When La₃YO₆ (1 1 1) (Ia3̄) is calculated with r2SCAN, the E_vac − E_VBM is 4.9 eV.

When Zn₂GeSiN₄ (1 0 1) (P2₁) is calculated with r2SCAN, the E_vac − E_VBM is 5.1 eV.

We ran r2SCAN+rVV10 on MgCd₃Se₄ (1 0 2) (I4̄2m) and found that its E_vac − E_VBM is 6.1 eV.

We ran r2SCAN+rVV10 on K₂CuTaSe₄ (0 0 1) (Fddd) and found that its E_vac − E_VBM is 4.7 eV.

When CrTaO₄ (1 0 0) (I4₁md) is calculated with r2SCAN, the E_vac − E_VBM is 6.3 eV.

We ran r2SCAN on the (001) surface of Cs2RbTe3 (C2/m) and found that its E_vac − E_VBM is 3.9 eV.

We ran r2SCAN on Mg₂Si₂AsP₃ (3 0 1̄) (C2) and found that its E_vac − E_VBM is 5.5 eV.

We ran r2SCAN+U on the (121) surface of TbFeO3 (Pnma) (remark: 4f levels left out) and found that its E_vac − E_VBM is 6.0 eV.

We ran r2SCAN+rVV10 on chalcopyrite ZnSnAs₂ (1 1 0) and found that its E_vac − E_VBM is 5.1 eV.

When the (110) surface of AgZnInTe3 (I-42d) is calculated with r2SCAN, the E_vac − E_VBM is 5.3 eV.

We ran r2SCAN+rVV10 on La₃AlO₆ (1 1 0) (Cmc2₁) and found that its E_vac − E_VBM is 4.8 eV.

When the (20-1) surface of La2Ti2O7 (C2/m) is calculated with r2SCAN, the E_vac − E_VBM is 6.2 eV.

We ran r2SCAN on KYTe₂ (101̄4) (R3̄m) and found that its E_vac − E_VBM is 4.8 eV.

When SrCu₂GeS₄ (011̄2) (P3₂21) is calculated with r2SCAN, the E_vac − E_VBM is 5.3 eV.

We ran r2SCAN on GaGeO₃ (1 1 1̄) (C2/c) and found that its E_vac − E_VBM is 5.7 eV.

When orthorhombic YNiO₃ perovskite (1 1 2̄) is calculated with r2SCAN, the E_vac − E_VBM is 6.0 eV.